Computed values

tetragonal ordered Mg₀.₅Zn₀.₅Se (P4̄m2, tetragonal), under biaxial strain of +0.75% in the (001) plane | PET-OMat-S (machine-learned potential) | E(ε) − E(0) 0.526 meV atom⁻¹ | mean in-plane stress σ∥ (positive = tensile) 0.442 GPa
rhombohedral CsInO₂ (R3̄m, rhombohedral) | PBEsol | formation energy from the elements -1.50 eV/atom
rhombohedral CNH₆F (R3m, rhombohedral), under biaxial strain of +0.5% in the (0001) plane | PBEsol+D3(BJ) | lowest zone-center optical phonon frequency (negative if imaginary) 142.5 1/cm
monoclinic BaNa₂HfSe₃S (Cm, monoclinic) | PBEsol | average Na-site bond length (first coordination sphere) 3.013 Å
Pd2AgZn (Fm-3m), at 16 GPa | SCAN+rVV10 | V/N 13.6 Å3/atom
monoclinic ordered In₀.₇₅Ga₀.₂₅N (Pm, monoclinic) | r2SCAN | formation energy from the elements -0.20 eV/atom
cubic TiNi₄Cu (F4̄3m, cubic) | HSE06 | calculated E_gap 0.00 eV
MoNi3Zn2 (P4/mmm) | PET-OMat-S (machine-learned potential) | lowest zone-center optical phonon frequency (negative if imaginary) 99.85 1/cm
MgPd5 (Cmmm), +1.2% biaxial strain in the (001) plane | PET-MAD-S 1.6 (machine-learned potential) | V/N 15.1 Å3/atom
tetragonal Ga₄GeBi₂Se (I4̄2m, tetragonal) | r2SCAN | lowest zone-center optical phonon frequency (negative if imaginary) 46.86 1/cm
trigonal ordered In₀.₇₅Al₀.₂₅As (P3m1, trigonal) | HSE06 | V/N 27.0 Å3/atom
tetragonal Al₂PN (P4/mmm, tetragonal) | r2SCAN (remark: doubtful: the cell and its end members may not have kept one structure) | formation energy referenced to the Fm3̄m phases of AlN and AlP 647.6 meV atom⁻¹
monoclinic Na₃Cu₂AuC₆ (C2/m, monoclinic) | r2SCAN+SOC | formation energy from the elements 0.19 eV/atom
W2TiSi2C5 (R3m) | PBEsol | V/N 11.8 Å3/atom
tetragonal MoPtNi₂ (I4/mmm, tetragonal) | SevenNet-0 (machine-learned potential) (remark: doubtful: it relaxed to a cell whose proportions differ from the given one's by over 8%) | formation energy from the elements -0.30 eV/atom
Zr3PdPt2Zn3In3 (Imm2) | WC (remark: doubtful: it includes the strain energy of another functional's geometry) | formation energy from the elements -0.54 eV/atom
monoclinic ordered CaI₁.₂₅Cl₀.₇₅ (Cm, monoclinic) | r2SCAN+D3(BJ) | theoretical density 3.436 g/cm³ | mean nearest-neighbour distance 2.901 Å | length of lattice vector a 27.46 Å | b-axis length 4.335 Å | c-axis lattice parameter 7.435 Å | interaxial angle β in the conventional cell 100.3 degrees
tetragonal AgGaAl₅ (P4/mmm, tetragonal) | HSE06 | formation energy from the elements 0.07 eV/atom
monoclinic Mg₆Ga₃Si₂Ge (C2, monoclinic) | AM05 | DOS near EF (about ±0.4 eV) 0.235 states/eV per atom
cubic NaBaHgSb (F4̄3m, cubic) | PET-OMAD-S (machine-learned potential) | formation energy from the elements -0.65 eV/atom
Ti2NbCoIr2Al6 (Amm2) | SevenNet-l3i5 (machine-learned potential) (remark: doubtful: it relaxed to a cell whose proportions differ from the given one's by over 8%) | formation energy from the elements -0.56 eV/atom
orthorhombic La₂Pd₂Ge (Immm, orthorhombic) | OFR2 | formation energy from the elements -0.89 eV/atom
rhombohedral CsLi₂CeCl₆ (R3̄, rhombohedral) | r2SCAN+SOC | maximum local spin moment 0.988 μB | maximum absolute local orbital moment 0.192 μB
cubic calcium gallate (Fd3̄m, cubic) | WC | conduction-band effective mass 0.30 m₀
tetragonal Y₃Co₂Ga (P4/mmm, tetragonal) | PBEsol | single-crystal elastic constant C33 108.2 GPa | single-crystal elastic constant C44 38.82 GPa | maximum local spin moment 0.754 μB | Voigt-Reuss-Hill Poisson ratio ν_VRH 0.305 | speed of sound (longitudinal, polycrystalline) 4.527 km/s | transverse sound velocity vt of the polycrystalline aggregate 2.397 km/s
In3Al (Cmmm) | LDA (VWN) | DOS near EF (about ±0.2 eV) 0.444 states/eV per atom
Al3NP2 (P3m1) | SCAN (remark: doubtful: it includes the strain energy of another functional's geometry) | formation energy from the elements -0.73 eV/atom
monoclinic Cu₂InGaSe₂Te₂ (C2, monoclinic), under biaxial strain of +1.5% in the (001) plane | r2SCAN | length of lattice vector a 8.506 Å | b-axis length 11.98 Å | c-axis lattice parameter 5.941 Å | theoretical density 5.687 g/cm³ | mean nearest-neighbour distance 2.514 Å | minimum distance from Se to its nearest neighbors 2.435 Å
monoclinic InSeO₃F (P2₁/m, monoclinic) | HSE06 | mh* (harmonic average over directions) 1.520 m₀
GaAl3BAs5 (R3m), -1.5% biaxial strain in the (0001) plane | HSE06 | V/N 20.6 Å3/atom
cubic TiNbAl₂ (Fm3̄m, cubic) | SCAN | mean Fermi speed 3.801 10⁵ m/s
hexagonal Ca₃Ag (P6̄m2, hexagonal) | r2SCAN | ρ0λ along c 15.96 10⁻¹⁶ Ω m²